Compound	Case	Functional	Remark	Result
formation of Ru(PF3)4* and PF3* from Ru(PF3)5* on ruthenium (0001) precovered with NH at an areal density of 5.7 × 10¹⁴ cm⁻²	slab area 1.59 × 10⁻¹⁴ cm² per cell	harmonic transition-state theory on optB88-vdW//rev-vdW-DF2	the same calculation in rev-vdW-DF2 missed its lab check on clean surfaces' barriers; only an estimate, as no saddle converged; may be too fast, as any rise to the separated fragments isn't counted	log10(k_1/s⁻¹), forward step, T = 200 °C 4.5; log10(k_1/s⁻¹), forward step, T = 300 °C 6.2; log10(k_1/s⁻¹), forward step, T = 400 °C 7.3; log10 of the reactive sticking coefficient at 300 °C, neglecting site blocking by the layer -4.6
elementary step HCOOH* → HCOO* + H* on CH2CHCH2-covered Mo(110) with 2.7 preadsorbed CH2CHCH2 per nm²	slab area 1.12 × 10⁻¹⁴ cm² per cell	harmonic transition-state theory on rev-vdW-DF2	this method missed its lab check on clean surfaces' barriers; further bonds break past the saddle	log10(k_1/s⁻¹), forward step, T = 200 °C 10.7; log10(k_1/s⁻¹), forward step, T = 300 °C 11.1; log10(k_1/s⁻¹), forward step, T = 400 °C 11.4; base-10 logarithm of the per-site reverse rate constant in s⁻¹ at 300 °C and unit coverages -0.9
Cl transfer from adsorbed Al(CH3CH(CH2)CH3)3Cl to the Al-terminated Ni2Al3(10-11) surface to leave adsorbed Al(CH3CH(CH2)CH3)3	-	harmonic transition-state theory on optB88-vdW//rev-vdW-DF2	the same calculation in rev-vdW-DF2 missed its lab check on barriers; no saddle was found on the path	log10(k_1/s⁻¹), forward step, T = 200 °C 9.8; log10(k_1/s⁻¹), forward step, T = 300 °C 10.7; log10(k_1/s⁻¹), forward step, T = 400 °C 11.3; base-10 logarithm of the per-site reverse rate constant in s⁻¹ at 300 °C and unit coverages 9.5
CH3C(CH2)NCCH3(ads) → CH3CNC(CH2)CH2(ads) + H(ads) on CoSi2(110) with mixed Co/Si termination	-	harmonic transition-state theory on optB88-vdW//rev-vdW-DF2	the same calculation in rev-vdW-DF2 missed its lab check on barriers; the surface itself rearranges	log10(k_1/s⁻¹), forward step, T = 200 °C 5.8; log10(k_1/s⁻¹), forward step, T = 300 °C 7.1; log10(k_1/s⁻¹), forward step, T = 400 °C 8.0; base-10 logarithm of the per-site reverse rate constant in s⁻¹ at 300 °C and unit coverages 8.4
reaction Al(CH3)* → Al* + CH3* on Al-terminated γ-TiAl(110) precovered with 11.0 C per nm²	slab area 1.37 × 10⁻¹⁴ cm² per cell	harmonic transition-state theory on r2SCAN+rVV10//rev-vdW-DF2	the same calculation in rev-vdW-DF2 missed its lab check on clean surfaces' barriers; the surface itself rearranges; the layer rearranges into a lower form than its reference; the layer has a lower arrangement that the search missed; the saddle has no imaginary mode on a rigid slab; counts from the reactant's rearranged layer; may include a further rebuilding of the surface; the slab's lower magnetic state isn't used; may be too fast, as any rise to the separated fragments isn't counted	log10(k_1/s⁻¹), forward step, T = 200 °C -0.8; log10(k_1/s⁻¹), forward step, T = 300 °C 1.4; log10(k_1/s⁻¹), forward step, T = 400 °C 3.0
breakup of surface-bound SiCl2I into an adsorbed SiClI fragment and one chlorine adatom on the scandium/silicon-terminated (010) face of ScSi (c the shortest axis, b the longest)	-	harmonic transition-state theory on rev-vdW-DF2	this method missed its lab check on barriers	log10(k_1/s⁻¹), forward step, T = 200 °C 11.5; log10(k_1/s⁻¹), forward step, T = 300 °C 11.7; log10(k_1/s⁻¹), forward step, T = 400 °C 11.9; base-10 logarithm of the per-site reverse rate constant in s⁻¹ at 300 °C and unit coverages 3.9
*Pt(PF3) → *Pt + *PF3 on Pt(111)	-	harmonic transition-state theory on optB88-vdW//rev-vdW-DF2	the same calculation in rev-vdW-DF2 missed its lab check on barriers	log10(k_1/s⁻¹), forward step, T = 200 °C 6.4; log10(k_1/s⁻¹), forward step, T = 300 °C 7.5; log10(k_1/s⁻¹), forward step, T = 400 °C 8.2; base-10 logarithm of the per-site reverse rate constant in s⁻¹ at 300 °C and unit coverages 10.1
reaction Ti(CH3)2Cp2* → Ti(CH3)2(Cp)* + (Cp)* on Si/Ti-terminated Ti5Si3(0001)	-	harmonic transition-state theory on rev-vdW-DF2	this method missed its lab check on barriers; the program warned about an electronic state; the path may rise further; only an estimate, as no saddle converged	log10(k_1/s⁻¹), forward step, T = 200 °C 8.4; log10(k_1/s⁻¹), forward step, T = 300 °C 9.2; log10(k_1/s⁻¹), forward step, T = 400 °C 9.7; base-10 logarithm of the per-site reverse rate constant in s⁻¹ at 300 °C and unit coverages -13.6; log10 of the reaction probability per gas-surface collision at 300 °C 0.0
CH3CH(CH3)NCHCH3(ads) → CH3CH(CH3)NCCH3(ads) + H(ads) on Al/Cu-terminated η2-CuAl(001) in the b < c < a axis setting	-	harmonic transition-state theory on r2SCAN+rVV10//rev-vdW-DF2	the same calculation in rev-vdW-DF2 missed its lab check on barriers	log10(k_1/s⁻¹), forward step, T = 200 °C 10.2; log10(k_1/s⁻¹), forward step, T = 300 °C 10.8; log10(k_1/s⁻¹), forward step, T = 400 °C 11.2; base-10 logarithm of the per-site reverse rate constant in s⁻¹ at 300 °C and unit coverages 9.3; log10 of the reaction probability per gas-surface collision at 300 °C 0.0
the reaction Al(CH3CH(CH2)CH3)3* → Al(CH3CH(CH2)CH3)2* + CH3CH(CH2)CH3* on Al-terminated θ-CuAl2(001) precovered with 5.5 I per nm²	1.83 nm² cell	harmonic transition-state theory on r2SCAN+rVV10//rev-vdW-DF2	the same calculation in rev-vdW-DF2 missed its lab check on clean surfaces' barriers; it may split as it lands; the surface itself rearranges; the layer rearranges into a higher form than its reference, and a lower one may exist; the search may have missed a lower arrangement of the layer; only an estimate, as no saddle converged; may be too fast, as any rise to the separated fragments isn't counted	log10(k_1/s⁻¹), forward step, T = 200 °C 0.7; log10(k_1/s⁻¹), forward step, T = 300 °C 2.5; log10(k_1/s⁻¹), forward step, T = 400 °C 3.8
H2* → 2 H* on Al-terminated Al3Ta(110) at 10.0 C nm⁻² precoverage	slab area 1.4 × 10⁻¹⁴ cm² per cell	harmonic transition-state theory on RPBE//rev-vdW-DF2	the surface itself rearranges; the layer rearranges into a lower form than its reference; counts from the reactant's rearranged layer; may include a further rebuilding of the surface; a lower path may have been missed	log10(k_1/s⁻¹), forward step, T = 200 °C 5.2; log10(k_1/s⁻¹), forward step, T = 300 °C 6.0; log10(k_1/s⁻¹), forward step, T = 400 °C 6.5
CH3CH(CH3)OH* → CH3CH(CH2)OH* + H* on EtCp-precovered Rh(111) (1.9 EtCp/nm²)	slab area 1.57 × 10⁻¹⁴ cm² per cell	harmonic transition-state theory on r2SCAN+rVV10//rev-vdW-DF2	the same calculation in rev-vdW-DF2 missed its lab check on clean surfaces' barriers; the slab's lower magnetic state isn't used; may be too fast, as any rise to the separated fragments isn't counted	log10(k_1/s⁻¹), forward step, T = 200 °C 6.0; log10(k_1/s⁻¹), forward step, T = 300 °C 7.1; log10(k_1/s⁻¹), forward step, T = 400 °C 7.9
reaction Al(C2H5)3* → Al(C2H5)2* + C2H5* on Al/Co-terminated CoAl(110) precovered with 4.4 Cl per nm²	slab area 0.91 × 10⁻¹⁴ cm² per cell	harmonic transition-state theory on rev-vdW-DF2	this method missed its lab check on clean surfaces' barriers; the layer rearranges into a higher form than its reference, and a lower one may exist; an adsorbed state may be short-lived; it may split as it lands; the saddle has no imaginary mode on a rigid slab; may be too fast, as any rise to the separated fragments isn't counted	log10(k_1/s⁻¹), forward step, T = 200 °C 10.2; log10(k_1/s⁻¹), forward step, T = 300 °C 10.5; log10(k_1/s⁻¹), forward step, T = 400 °C 10.8
reaction Ni(CH2CHCH2)(Cp)* → Ni(Cp)* + CH2CHCH2* on Al/Ni-terminated NiAl(110) precovered with 10.7 H per nm²	slab area 0.94 × 10⁻¹⁴ cm² per cell	harmonic transition-state theory on rev-vdW-DF2	this method missed its lab check on clean surfaces' barriers; DFT didn't follow the whole path; may be too fast, as any rise to the separated fragments isn't counted	log10(k_1/s⁻¹), forward step, T = 200 °C 3.0; log10(k_1/s⁻¹), forward step, T = 300 °C 4.6; log10(k_1/s⁻¹), forward step, T = 400 °C 5.8; log10 of the reactive sticking coefficient at 300 °C, neglecting site blocking by the layer -7.7
the reaction SiFCH3* → CH3* + SiF* on Si-terminated Mo5Si3(110)	-	harmonic transition-state theory on optB88-vdW//rev-vdW-DF2	the same calculation in rev-vdW-DF2 missed its lab check on barriers	log10(k_1/s⁻¹), forward step, T = 200 °C -4.1; log10(k_1/s⁻¹), forward step, T = 300 °C -1.2; log10(k_1/s⁻¹), forward step, T = 400 °C 0.8; base-10 logarithm of the per-site reverse rate constant in s⁻¹ at 300 °C and unit coverages 2.9
reaction Ni(EtCp)2* → Ni(cyclo[C(CHCH3)CHCHCHCH])(EtCp)* + H* on Ni/Si-terminated NiSi(111) precovered with 7.8 Ni per nm²	slab area 1.54 × 10⁻¹⁴ cm² per cell	harmonic transition-state theory on optB88-vdW//rev-vdW-DF2	the same calculation in rev-vdW-DF2 missed its lab check on clean surfaces' barriers; an adsorbate's ring lies on the surface, and has nearly left its metal; may be too fast, as any rise to the separated fragments isn't counted	log10(k_1/s⁻¹), forward step, T = 200 °C 6.5; log10(k_1/s⁻¹), forward step, T = 300 °C 7.8; log10(k_1/s⁻¹), forward step, T = 400 °C 8.7